compound & space group & case & theory & remark & result \\
\hline
H$_3$PO$_4$-induced Si–N scission of Si(OSiH$_3$)$_2$(OH)-NHSiH$_3$ (SiON cluster model) in water & - & 3 extra explicit H2O, [etchant] = 1 M, associative pathway & ωB97M-V/SMD//B3LYP-D4 & this method missed its lab check; ωB97M-V's Si-N barriers are far below those from measured etch rates & ΔG‡ at 25 °C (maximum rise in G from the reactants or any prior minimum) 39.7 kJ mol⁻¹; base-10 logarithm of the per-bond Eyring rate in s⁻¹ at 25 °C and an etchant concentration of 1 mol L⁻¹ 5.8; common logarithm of the per-bond second-order rate constant k$_2$ in L mol⁻¹ s⁻¹ (Eyring theory, 25 °C, infinite dilution) 5.8 \\
L12 Al$_3$Zr & Pm$\bar{3}$m & - & r²SCAN+SOC & not checked against measurements & λ$_{ep}$ 0.401; λ$_{tr}$ 0.446; logarithmically averaged phonon energy ħω_log 24.5 meV \\
an isolated pair of neutral Ni and Hf atoms & - & lowest electronic state found, head-on collision, by centre-of-mass energy & scalar-relativistic Hartree-Fock & not checked against measurements; lacks spin-orbit coupling, which matters here & apsis of the collision at 10 eV 1.615 Å; apsis of the collision at 30 eV 1.315 Å; apsis of the collision at 100 eV 1.058 Å \\
gaseous TeO⁻ & - & doublet, anion of: tellurium monoxide & ωB97X-D3(BJ) & - & Te Hirshfeld charge -0.47 e; O Hirshfeld charge -0.53 e; unpaired spin population on tellurium from Hirshfeld analysis 0.59; unpaired spin population on oxygen from Hirshfeld analysis 0.41 \\
reaction CNH$_2$(a) → CNH(a) + H(a) on IrSi(011), Si termination, b < a < c axis convention & - & - & optB88-vdW//rev-vdW-DF2 & not checked against measurements & energy of reaction with all species adsorbed separately -0.06 eV \\
an isolated pair of neutral As and Te atoms & - & lowest electronic state found, relative to the separate atoms & scalar-relativistic Hartree-Fock & not checked against measurements; the basis may hold a barely bound electron too tightly & pair potential V(r) at r = 0.4 Å 4891.8 eV \\
gas-phase dissociative ionization e⁻ + BCl3(NCMe) → BCl2(NCMe)⁺ + Cl + 2 e⁻ & - & NCMe: acetonitrile & B2GP-PLYP-D3(BJ)//ωB97X-D3(BJ) & not checked against measurements & 0 K thermochemical threshold energy 9.94 eV \\
Al–Ge co-doped polar o-phase ZrO$_2$ (Pca2_1) with Al on 6.25% and Ge on 3.12% of cation sites, compensated by vacancies on 1.56% of O sites & - & mechanically free, single Zr$_{29}$Al$_2$GeO$_{63}$ SQS, monodomain, long axis as 1, polarization as 3, sign of P taken from the fluorite reference & LDA & not checked against measurements; the polar phase is strongly distorted & C$_{44}$ 68 GPa; C$_{55}$ 39 GPa; C$_{66}$ 87 GPa \\
wurtzite AlN & P63mc & P on Al's site, charge +2, no free-carrier scattering, 1e20 defects/cm³, averaged over directions & r²SCAN + T-matrix and Boltzmann transport & this method missed its lab check on dopants that give free carriers; the defect's scattering is probably a little low & κ$_{lat}$(200 K) 481 W/m·K; κ$_{lat}$(400 K) 180 W/m·K; κ$_{lat}$(600 K) 113 W/m·K \\
amorphous indium-zinc oxide (1:3 In:Zn) & - & O atom (bonded to 1 In and 3 Zn; 3.59 Å from the defect) at interstitial H (charge -1; as H on metal; nearest metals Zn at 1.7 Å, Zn at 1.7 Å, Zn at 2.6 Å, In at 3.0 Å and Zn at 3.1 Å) & r²SCAN & such values missed their lab check; a learned potential made the glass; usually not the lowest form at this charge; includes a lasting rearrangement of the glass & electric quadrupole coupling constant C_Q of the O-17 nucleus -3.05 MHz; quadrupolar asymmetry parameter η$_Q$ 0.25 \\
a free-standing (11-20) film of 10 cation layers cut from wurtzite (P63mc) GaN & - & with 1 H2O taken up on each face per 29 Å² cell & r²SCAN+rVV10 & the same calculation in HSE06 missed its lab check; sensitive to the arrangement of H; the k-mesh can miss a band edge & bulk-referenced ionization potential (average of the two surfaces) 6.93 eV \\
atomic O adsorbed on bare anatase TiO2(101) & - & θ = 0.86 nm⁻² & r²SCAN+rVV10 & - & shortest O_ads–Ti_surf bond distance 2.01 Å; minimum O_ads–O_surf bond length 1.44 Å \\
an adlayer of atomic O on Si-terminated TiSi(210) (axes b < c < a) & - & 0.97 nm² cell & RPBE//rev-vdW-DF2 & not checked against measurements & mean reaction energy per adsorbate for forming the adlayer from O$_2$(g), at 1.0 nm⁻² -3.50 eV; mean reaction energy per adsorbate for forming the adlayer from O$_2$(g), at 4.1 nm⁻² -3.46 eV; mean reaction energy per adsorbate for forming the adlayer from O$_2$(g), at 6.2 nm⁻² -3.41 eV; mean reaction energy per adsorbate for forming the adlayer from O$_2$(g), at 8.2 nm⁻² -3.36 eV \\
oxygen vacancy in 3:1:2 amorphous In-Ga-Zn oxide (In:Ga:Zn cation ratio) & - & - & HSE06 & a learned potential made the glass; not checked against measurements; the RPA puts such levels lower in energy; leaves out sites that trap nothing; some of its traps are shallow in r2SCAN, and may ionise in a larger cell & standard deviation of the (+2/0) charge transition level over sites 0.30 eV; spread (1σ) of the +2/0 defect transition level over sites, once any downhill hop has occurred in each charge state 0.32 eV; SD over sites of the +2/0 charge transition level, without a site change between charge states 0.35 eV \\
Ge & - & pair made of a vacancy and the hydrogen interstitial (V$_{Ge}$–H$_{i}$), μ$_{tot}$(q = -2) = 1 μB, μ$_{tot}$(q = -3) = 0 μB & r²SCAN & less sure for a partly filled level; one charge would lose its carrier to a band; depends on the cell's size; this method missed its lab check & (2−/3−) CTL above the VBM 0.49 eV; (2−/3−) CTL below the CBM -0.05 eV \\
InP & - & tantalum at the indium position (Ta$_{In}$), net charge +2 e & HSE06 & from a small supercell, whose images affect the defect strongly & separation between the tantalum atom and each of its 4 nearest phosphorus atoms 2.41 Å; harmonic tantalum–phosphorus stretch constant for the 4 closest phosphorus atoms 9.7 eV/Å² \\